Computed values

## elementary step CHNH* + * → CNH* + H* on Ni(111)
RPBE//rev-vdW-DF2 results
remark: not checked against measurements
ΔE_r (each adsorbed species calculated separately): -0.30 eV

## 6 Ag atoms clustered on an α-cristobalite SiO₂(101) surface having 4.9 single surface hydroxyls (one OH per Si) per nm², putative global minimum, unreacted with the surface
rev-vdW-DF2 results
remark: the same calculation in r2SCAN+rVV10 missed its lab check
energy gain per atom on clustering of isolated adatoms (positive if clustering is favourable): 1.39 eV
E_detach (one atom to an isolated adatom): 2.19 eV
excess energy per atom relative to the bulk metal: 1.15 eV
per-atom atomisation energy of the adsorbed cluster into gas-phase atoms, leaving the clean slab: 1.62 eV
fragmentation energy, N → 4 + 2 atoms, both fragments adsorbed: 1.56 eV
fragmentation energy, N → 3 + 3 atoms, both fragments adsorbed: 2.59 eV

## gas-phase dissociative ionization e⁻ + CMe4 → CH2tBu + H⁺ + 2 e⁻, parent molecule: neopentane
r2SCAN-D4//ωB97X-D3(BJ) results
thermodynamic threshold (T = 0 K): 17.73 eV

## Ti-N bond breaking by aqueous H₃PO₄ etchant on surface-oxidized Ti nitride (surface cluster model Ti(OH)₃-NH₂), pathway with the entering group first bound to the metal, at 1 M etchant with 3 more explicit waters
ωB97M-V/C-PCM//B3LYP-D4 results
remark: this method missed its lab check; the change with temperature is unreliable; the metal has fewer neighbors than in many solids, so may react far more easily than its film; the metal may hold too few waters; ωB97M-V's barriers on metals are below measured ones
log10 of the pseudo-first-order Eyring rate constant per bond in s⁻¹ at 80 °C and 1 mol/L etchant: 6.8
log10 of the pseudo-first-order Eyring rate constant per bond in s⁻¹ at 160 °C and 1 mol/L etchant: 7.9

## the gas-phase reaction GaMe2(vinyl) → GaHMe2 + C2H2
PBE0-D3(BJ) results
remark: not checked against measurements
enthalpy change of the reaction at 298 K: 190.5 kJ/mol
molar reaction entropy Δ_rS_m at 298 K and 1 bar: 133 J/(mol K)

## the reaction HCO* → CO* + H* on Co(0001)
rev-vdW-DF2 results
remark: the saddle is mainly another motion than the bond's breaking
C-H separation at the saddle point for the dissociating bond: 1.12 Å
rigid-slab imaginary frequency at the first-order saddle point, given as a positive number: 170 cm⁻¹
Q_ads^TS (Bader, net): -0.59 e
zero-point energy correction to the forward activation energy: -0.06 eV

## Ti6 cluster on freestanding monolayer MoS₂ with one in 16 top S atoms missing
r2SCAN+rVV10 results
remark: this method missed its lab check; reactions weren't searched for, so a lower one may exist
relative energy of the surface-bond-cleaving geometry versus the lowest-lying intact geometry: -4.63 eV

## Ga₂O₃ (amorphous), O vacancy (charge +1; the missing O was bonded to 3 Ga; nearest metals Ga at 1.7 Å, Ga at 1.9 Å, Ga at 2.5 Å, Ga at 3.0 Å and Ga at 3.5 Å)
HSE06 on r2SCAN geometries results
remark: not checked against measurements; a learned potential made the glass; this form is never the stable one in HSE06
root-mean-square width of the entire electron spin resonance spectrum arising from indium, gallium and hydrogen hyperfine interactions: 60.9 mT
second-moment width √M_2 of the full In, Ga and H ESR hyperfine envelope omitting the nucleus with the largest share of M_2: 25.4 mT
spin participation ratio (as a fraction of a cell of about 180 atoms): 0.039